First-principles data

Compound & System & Theory & Remark & Result \\
\hline
V_O defect in the interface region of a-HfO$_{2}$ on a-Al$_{2}$O$_{3}$ & 1.9 Å into the amorphous Al2O3 from interface 1, total charge 0, reaction: the O vacancy + H2 → 2 H on its cations & r²SCAN+rVV10 & one path at one site in one model; not checked against measurements & energy of the initial state with respect to the neutral site plus free H$_{2}$ -0.29 eV; energy at the top of the minimum-energy path relative to the unreacted neutral site and isolated H$_{2}$ 0.50 eV; final-state energy on the reaction path, measured from the unreacted neutral site and isolated H$_{2}$ -1.53 eV \\
normal Zn-O bond near the interface of a-HfO$_{2}$ on a-InGaZn$_{4}$O$_{7}$ & 1.9 Å into the amorphous InGaZn4O7 from interface 2, total charge 0, reaction: Zn-O + H2 → Zn-H + H-O & DFT-HSE06 & one path at one site in one model; may include a change elsewhere in the stack; not checked against measurements & energy of the initial state with respect to the neutral site plus free H$_{2}$ 0.22 eV; energy at the top of the minimum-energy path relative to the unreacted neutral site and isolated H$_{2}$ 0.94 eV; final-state energy on the reaction path, measured from the unreacted neutral site and isolated H$_{2}$ 0.73 eV \\
normal In-O bond near the interface of a-SiO$_{2}$ on a-InGaZnO$_{4}$ & 1.8 Å into the amorphous InGaZnO4 from interface 1, total charge 0, reaction: In-O + H2 → In-H + H-O & r²SCAN+rVV10 & one path at one site in one model; not checked against measurements & energy of the initial state with respect to the neutral site plus free H$_{2}$ 0.73 eV; energy at the top of the minimum-energy path relative to the unreacted neutral site and isolated H$_{2}$ 0.98 eV; final-state energy on the reaction path, measured from the unreacted neutral site and isolated H$_{2}$ 0.93 eV \\
regular In-O bond near the interface of amorphous Al$_{2}$O$_{3}$ on bixbyite In$_{2}$O$_{3}$(001) & 0.3 Å into the amorphous Al2O3 from interface 1, total charge 0, reaction: In-O + H2 → In-H + H-O & DFT-HSE06 & one path at one site in one model; the bonds that change differ from those named; not checked against measurements & energy of the initial state with respect to the neutral site plus free H$_{2}$ 1.20 eV; energy at the top of the minimum-energy path relative to the unreacted neutral site and isolated H$_{2}$ 1.42 eV \\
normal Hf-O bond near the interface of a-HfO$_{2}$ on a-SiO$_{2}$ & 2.1 Å into the amorphous HfO2 from interface 1, total charge 0, reaction: Hf-O + H2 → Hf-H + H-O & RPBE & one path at one site in one model; not checked against measurements & energy of the initial state with respect to the neutral site plus free H$_{2}$ 0.73 eV; energy at the top of the minimum-energy path relative to the unreacted neutral site and isolated H$_{2}$ 2.57 eV; final-state energy on the reaction path, measured from the unreacted neutral site and isolated H$_{2}$ 2.28 eV \\
V_O defect in the interface region of a-Al$_{2}$O$_{3}$ on a-InGa$_{3}$Zn$_{2}$O$_{8}$ & 1.2 Å into the amorphous Al2O3 from interface 1, total charge 0, reaction: the O vacancy + H2 → 2 H on its cations & DFT-HSE06 & one path at one site in one model; not checked against measurements & energy of the initial state with respect to the neutral site plus free H$_{2}$ 0.77 eV; energy at the top of the minimum-energy path relative to the unreacted neutral site and isolated H$_{2}$ 1.29 eV \\
a regular C-C bond near the interface of SiO2 on the polar faces of 4H-SiC (model 4) & 1.1 Å into the 4H-SiC from interface 1, the Si face, (0001), of 4H-SiC against SiO2, total charge 0, reaction: C-C + H2 → C-H + H-C & DFT-r2SCAN & one path at one site in one model; not checked against measurements & energy of the initial state with respect to the neutral site plus free H$_{2}$ 0.14 eV; energy at the top of the minimum-energy path relative to the unreacted neutral site and isolated H$_{2}$ 3.68 eV; final-state energy on the reaction path, measured from the unreacted neutral site and isolated H$_{2}$ 0.31 eV \\
a regular Si-O bond near the interface of nitrided SiO2 on Si(001) & 0.9 Å into the amorphous SiO2 from interface 1, total charge 0, reaction: among the atoms of Si-O + H2, a step that breaks H-H and forms Si-H and O-H & DFT-HSE06 & one path at one site in one model; not checked against measurements & energy of the initial state with respect to the neutral site plus free H$_{2}$ 0.04 eV; final-state energy on the reaction path, measured from the unreacted neutral site and isolated H$_{2}$ 2.33 eV \\
non-defect Si–Si bond near the interface of Si(001) covered by Si$_{4}$O$_{5}$N$_{2}$ & 0.1 Å into the amorphous Si4O5N2 from interface 2, total charge 0, reaction: Si-Si + H2 → Si-H + H-Si & r²SCAN+rVV10 & one path at one site in one model; not checked against measurements & energy of the initial state with respect to the neutral site plus free H$_{2}$ 0.13 eV; final-state energy on the reaction path, measured from the unreacted neutral site and isolated H$_{2}$ 1.26 eV \\
normal Zn-O bond near the interface of a-Al$_{2}$O$_{3}$ on a-InGaZn$_{4}$O$_{7}$ & 0.1 Å into the amorphous InGaZn4O7 from interface 2, total charge 0, reaction: Zn-O + H2 → Zn-H + H-O & HISS & one path at one site in one model; not checked against measurements & energy of the initial state with respect to the neutral site plus free H$_{2}$ 0.70 eV; energy at the top of the minimum-energy path relative to the unreacted neutral site and isolated H$_{2}$ 1.70 eV; final-state energy on the reaction path, measured from the unreacted neutral site and isolated H$_{2}$ 0.48 eV \\
V_O defect in the interface region of a-Al$_{2}$O$_{3}$ on a-InGaZnO$_{4}$ & 1.6 Å into the amorphous InGaZnO4 from interface 2, total charge 0, reaction: the O vacancy + H2 → 2 H on its cations & DFT-HSE06 & one path at one site in one model; not checked against measurements & energy of the initial state with respect to the neutral site plus free H$_{2}$ 0.73 eV; energy at the top of the minimum-energy path relative to the unreacted neutral site and isolated H$_{2}$ 2.07 eV; final-state energy on the reaction path, measured from the unreacted neutral site and isolated H$_{2}$ 1.09 eV \\
regular Si-O bond near the interface of SiO2 on Si0.75Ge0.25(001) strained to Si & 0.8 Å into the amorphous SiO2 from interface 1, total charge 0, reaction: Si-O + H2 → Si-H + H-O & DFT-HSE06 & one path at one site in one model; not checked against measurements & energy of the initial state with respect to the neutral site plus free H$_{2}$ 0.03 eV; energy at the top of the minimum-energy path relative to the unreacted neutral site and isolated H$_{2}$ 3.02 eV; final-state energy on the reaction path, measured from the unreacted neutral site and isolated H$_{2}$ 2.31 eV \\
near-interface V_O, amorphous HfO$_{2}$ on 1L WSe$_{2}$ & 2.0 Å into the amorphous HfO2 from interface 1, total charge 0, reaction: the O vacancy + H2 → 2 H on its cations & RPBE & one path at one site in one model; the start was held apart, and is no minimum; the H2 is bound to the site; not checked against measurements & energy of the initial state with respect to the neutral site plus free H$_{2}$ 0.29 eV \\
normal Hf-O bond near the interface of a-HfO$_{2}$ on a-In$_{2}$O$_{3}$ & 1.5 Å into the amorphous HfO2 from interface 2, total charge 0, reaction: among the atoms of Hf-O + H2, a step that breaks In-O, In-O, In-O, In-O, In-O, O-Hf and H-H and forms In-O, In-O, In-O, In-O, In-O, In-O, In-O, O-H and O-H & RPBE & one path at one site in one model; an end point may not be fully relaxed; may include a change elsewhere in the stack; not checked against measurements & energy of the initial state with respect to the neutral site plus free H$_{2}$ 1.07 eV \\
O vacancy close to the Ge(001)/GeO$_{2}$ interface & 2.1 Å into the amorphous GeO2 from interface 1, total charge 0, reaction: Ge-Ge + H2 → Ge-H + H-Ge & DFT-HSE06 & one path at one site in one model; may include a change elsewhere in the stack; not checked against measurements & energy of the initial state with respect to the neutral site plus free H$_{2}$ 0.26 eV; energy at the top of the minimum-energy path relative to the unreacted neutral site and isolated H$_{2}$ 2.88 eV; final-state energy on the reaction path, measured from the unreacted neutral site and isolated H$_{2}$ 0.89 eV \\
a regular Si-Ge bond near the interface of SiO2 on Ge(001) & 0.2 Å into the amorphous SiO2 from interface 2, total charge 0, reaction: Si-Ge + H2 → Si-H + H-Ge & HISS & one path at one site in one model; the reactants have a lower arrangement; not checked against measurements & energy of the initial state with respect to the neutral site plus free H$_{2}$ 0.10 eV \\
O vacancy near the interface of a HfO$_{2}$ and SiO$_{2}$ bilayer on Si(110), HfO$_{2}$ outermost & 0.5 Å into the amorphous SiO2 from interface 1, the upper (110) face of Si against SiO2, total charge 0, reaction: Si-Si + H2 → Si-H + H-Si & DFT-r2SCAN & one path at one site in one model; not checked against measurements & energy of the initial state with respect to the neutral site plus free H$_{2}$ 0.81 eV; energy at the top of the minimum-energy path relative to the unreacted neutral site and isolated H$_{2}$ 1.99 eV; final-state energy on the reaction path, measured from the unreacted neutral site and isolated H$_{2}$ 0.08 eV \\
vacant oxygen site near the boundary between (11$\bar{2}$0)-oriented ZnO and its amorphous Al$_{2}$O$_{3}$ overlayer & 0.5 Å into the ZnO from interface 1, total charge 0, reaction: the O vacancy + H2 → 2 H on its cations & r²SCAN+rVV10 & one path at one site in one model; the H2 is bound to the site; not checked against measurements & energy of the initial state with respect to the neutral site plus free H$_{2}$ 0.47 eV; energy at the top of the minimum-energy path relative to the unreacted neutral site and isolated H$_{2}$ 1.18 eV; final-state energy on the reaction path, measured from the unreacted neutral site and isolated H$_{2}$ -0.21 eV \\
a regular Ga-O bond near the interface of amorphous HfO2 on amorphous InGaZnO4 & 1.4 Å into the amorphous InGaZnO4 from interface 1, total charge 0, reaction: among the atoms of Ga-O + H2, a step that breaks Ga-H, Ga-H and O-H and forms Ga-H, Ga-H and O-H & HISS & one path at one site in one model; not checked against measurements & energy of the initial state with respect to the neutral site plus free H$_{2}$ 0.82 eV; final-state energy on the reaction path, measured from the unreacted neutral site and isolated H$_{2}$ 0.41 eV \\
normal Al-O bond near the interface of a-Al$_{2}$O$_{3}$ on a-In$_{3}$GaZn$_{2}$O$_{8}$ & 2.8 Å into the amorphous Al2O3 from interface 2, total charge 0, reaction: Al-O + H2 → Al-H + H-O & r²SCAN+rVV10 & one path at one site in one model; not checked against measurements & energy of the initial state with respect to the neutral site plus free H$_{2}$ 1.28 eV; energy at the top of the minimum-energy path relative to the unreacted neutral site and isolated H$_{2}$ 1.89 eV \\
V_O defect in the interface region of a-HfO$_{2}$ on a-InGa$_{3}$Zn$_{2}$O$_{8}$ & 1.0 Å into the amorphous HfO2 from interface 1, total charge 0, reaction: the O vacancy + H2 → 2 H on its cations & r²SCAN+rVV10 & one path at one site in one model; the H2 is bound to the site; the reactants have a lower arrangement; not checked against measurements & energy of the initial state with respect to the neutral site plus free H$_{2}$ -0.11 eV \\
regular Al-O bond near the interface of Al2O3 on Ga-terminated GaAs(001) & 1.2 Å into the amorphous Al2O3 from interface 1, the upper cation-terminated (001) face of GaAs against Al2O3, total charge 0, reaction: Al-O + H2 → Al-H + H-O & DFT-r2SCAN & one path at one site in one model; not checked against measurements & energy of the initial state with respect to the neutral site plus free H$_{2}$ 0.59 eV; energy at the top of the minimum-energy path relative to the unreacted neutral site and isolated H$_{2}$ 1.36 eV; final-state energy on the reaction path, measured from the unreacted neutral site and isolated H$_{2}$ 1.12 eV \\
regular Ga-O bond near the interface of amorphous SiO2 on β-Ga2O3(-201) & 0.0 Å into the β-Ga2O3 from interface 1, total charge 0, reaction: Ga-O + H2 → Ga-H + H-O & DFT-HSE06 & one path at one site in one model; the bonds that change differ from those named; not checked against measurements & energy of the initial state with respect to the neutral site plus free H$_{2}$ 0.71 eV; energy at the top of the minimum-energy path relative to the unreacted neutral site and isolated H$_{2}$ 0.75 eV; final-state energy on the reaction path, measured from the unreacted neutral site and isolated H$_{2}$ -0.30 eV \\
an O vacancy near the interface of HfO2/SiO2 on Si0.5Ge0.5(001) strained to Si & 0.3 Å into the Si0.5Ge0.5 from interface 1, the upper (001) face of Si0.5Ge0.5 against SiO2, total charge 0, reaction: Si-Si + H2 → Si-H + H-Si & DFT-HSE06 & one path at one site in one model; not checked against measurements & energy of the initial state with respect to the neutral site plus free H$_{2}$ -0.20 eV; energy at the top of the minimum-energy path relative to the unreacted neutral site and isolated H$_{2}$ 2.22 eV; final-state energy on the reaction path, measured from the unreacted neutral site and isolated H$_{2}$ 0.63 eV \\
V_O defect in the interface region of Al$_{2}$O$_{3}$ on GaN(0001) & 4.8 Å into the amorphous Al2O3 from interface 1, the Ga face, (0001), of GaN against Al2O3, total charge 0, reaction: the O vacancy + H2 → 2 H on its cations & HISS & one path at one site in one model; not checked against measurements & energy of the initial state with respect to the neutral site plus free H$_{2}$ 1.07 eV; energy at the top of the minimum-energy path relative to the unreacted neutral site and isolated H$_{2}$ 2.18 eV; final-state energy on the reaction path, measured from the unreacted neutral site and isolated H$_{2}$ -0.20 eV \\
a regular Al-O bond near the interface of Al2O3 on Al0.25Ga0.75N(0001) & 1.6 Å into the amorphous Al2O3 from interface 1, the Ga face, (0001), of Al0.25Ga0.75N against Al2O3, total charge 0, reaction: Al-O + H2 → Al-H + H-O & DFT-r2SCAN & one path at one site in one model; not checked against measurements & energy of the initial state with respect to the neutral site plus free H$_{2}$ 1.75 eV; energy at the top of the minimum-energy path relative to the unreacted neutral site and isolated H$_{2}$ 2.13 eV \\
oxygen vacancy (V_O) in the vicinity of the β-Ga$_{2}$O$_{3}$($\bar{2}$01)/amorphous Al$_{2}$O$_{3}$ interface & 6.0 Å into the β-Ga2O3 from interface 1, total charge 0, reaction: the O vacancy + H2 → 2 H on its cations & HISS & one path at one site in one model; the H2 is bound to the site; the start is hardly a minimum; not checked against measurements & energy of the initial state with respect to the neutral site plus free H$_{2}$ 2.76 eV \\
O vacancy near the interface of SiO$_{2}$ on polar GaN surfaces & 0.7 Å into the amorphous SiO2 from interface 1, the Ga face, (0001), of GaN against SiO2, total charge 0, reaction: the O vacancy + H2 → 2 H on its cations & r²SCAN+rVV10 & one path at one site in one model; not checked against measurements & energy of the initial state with respect to the neutral site plus free H$_{2}$ -0.14 eV; energy at the top of the minimum-energy path relative to the unreacted neutral site and isolated H$_{2}$ 0.21 eV; final-state energy on the reaction path, measured from the unreacted neutral site and isolated H$_{2}$ -1.46 eV \\